DFT results

optB88-vdW//rev-vdW-DF2 run on reaction Rh(MeCp)(chd)* → Rh(chd)* + (MeCp)* on Rh(111) precovered with 10.2 H per nm², 1.57 nm² cell, chd: 1,3-cyclohexadiene (remark: the same calculation in rev-vdW-DF2 missed its lab check on clean surfaces' barriers; the path may rise further; any barrier to entering the layer is left out; only an estimate, as no saddle converged) finished: energy of the activated complex relative to the reactant in the gas phase = -0.74 eV
B2GP-PLYP-D3(BJ)//ωB97X-D3(BJ) run on gaseous TeMe(NEt2), name: (diethylamido)(methyl)tellurium (remark: not checked against measurements; the ion is at best metastable) finished: adiabatic IP = 6.90 eV
HSE06 ΔSCF on r2SCAN geometries run on non-crystalline In–Ga–Zn oxide with [In]:[Ga]:[Zn] = 2:1:2, O atom (neighbours Ga at 1.95 Å (which has 5 O), Zn at 1.96 Å (4 O), Zn at 2.00 Å (4 O), In at 2.10 Å (4 O)), pristine structure from quench run 7 (remark: not checked against measurements; a learned potential made the glass) finished: O 1s BE shift vs. mean O BE of the defect-free film = 0.58 eV
ωB97M-V//r2SCAN+rVV10 run on CaF2(111) facet, ligand transfer F* + AlCl(CH3)2 → CH3* + AlFCl(CH3), which hands CH3 to a top Ca atom (originally bonded to 7 F), 1.52 nm^2 surface supercell (remark: r2SCAN+rVV10 missed its lab check on barriers; a lower path may exist; no saddle was found; the barrier may be largely the molecule's release from another site) finished: intrinsic barrier from the adsorbed state = 2.93 eV
r2SCAN+rVV10 run on amorphous GeS2, reaction Ge-S + NH3 → Ge-NH2 + H-S of one molecule with one Ge-S bond, at one 2.15 Å bond picked for a low transition state, with the attacked Ge bonded to 3 S, and the leaving S to 2 Ge at an angle of 105° to the bond, at the transition state (remark: a learned potential made the glass; the highest of 2 saddles) finished: imaginary normal-mode frequency with the remainder of the glass matrix immobilized = 794 1/cm, Ge–S distance for the scissile bond (attacked to departing atom) = 2.36 Å, Ge–N distance (attacked atom to the molecule's N) = 1.88 Å, distance between the attacking molecule's nitrogen and the transferring hydrogen = 1.63 Å, distance d(S–H) between the leaving and transferred atoms = 1.49 Å
r2SCAN on HSE06 geometries run on HfO2 in Pca21, Sc on Hf's site next to Zr on Hf's site, charge 0, spin 1/2, about C1 symmetry, nucleus: Sc with 7 O at 2.11 to 2.30 Å, part of the defect, 2.16 Å from the atom with the most spin (remark: transition-metal guests' couplings missed their lab check; the electron may be partly the host's own) finished: a_iso(⁴⁵Sc) = -16.5 MHz, anisotropic hyperfine constant b of ⁴⁵Sc (A∥ = a + 2b) = -0.28 MHz
RPBE+D4 run on Co diffusion along the coherent interface of Cu(111) with two sheets of h-BN, coincidence-site match of 1:1 surface cells, θ = 0°, BN strain 0.7%, 0.7% (remark: the same calculation in r2SCAN missed its lab check; an idealized interface) finished: substitutional Co energy relative to the most stable Co site there = 0.00 eV, relative stability of the Co_Cu–V_Cu pair (energy above the most stable Co state there) = 1.19 eV
r²SCAN run on α-Al2O3, Hf_Al–N_O complex, global-minimum configuration found for each charge state (remark: the supercell may bias an open shell's anisotropy; not checked against measurements) finished: minimum eigenvalue of the elastic dipole tensor P(q = -1), electron chemical potential at the VBM (positive for a defect that expands the host) = 11.9 eV, intermediate principal value of the force dipole tensor (elastic dipole, positive for dilation of the crystal) in the -1 charge state, EF at the valence band top = 25.8 eV, largest eigenvalue of the defect force-dipole tensor at charge -1, with the Fermi level at the valence band edge (positive when the defect expands the lattice) = 31.9 eV
HSE run on all-amorphous HfO2-on-InGaZn4O7 stack, Hf atom (bonded to 5 O at 1.99 to 2.16 Å; 2.4 Å from the defect's centre; 0.4 Å into the amorphous HfO2 from the interface) at an O vacancy (charge +2; 0.6 Å into the amorphous InGaZn4O7 from the interface) in a stack (remark: one small model of the interface; includes a wider rearrangement of the stack) finished: net charge on Hf from ground-state IAO population analysis = 1.51 e
DD-PBE0 on r2SCAN geometries run on an extra Ir atom in amorphous SiO2 of low density, Fermi level at mid-gap (remark: not checked against measurements; the glass is a bond-switching model) finished: thermodynamically stable charge state = 0.00 e
PBEsol on r2SCAN geometries run on AlTi2N in P63/mmc, vacancy-mediated migration of vanadium, replacing aluminum, with an aluminum-site vacancy as its partner (remark: not checked against measurements; an upper bound; activation energies built on it missed their lab check) finished: Em in the (001) plane = 0.92 eV, energy of the highest solute–vacancy exchange transition state above the lowest-energy solute–vacancy pair = 0.81 eV
transition-state theory with Eckart tunneling on PW6B95-D3(BJ)//ωB97X-D3(BJ) run on vapor-phase conversion of SiF4 and SiCl3 into SiF3 and SiCl3F by an abstraction mechanism finished: log10 rate constant (cm3 molecule-1 s-1, 100 °C, high-P limit) = -31.3, log10 rate constant (cm3 molecule-1 s-1, 200 °C, high-P limit) = -27.6, log10 rate constant (cm3 molecule-1 s-1, 300 °C, high-P limit) = -25.2, log10 rate constant (cm3 molecule-1 s-1, 400 °C, high-P limit) = -23.4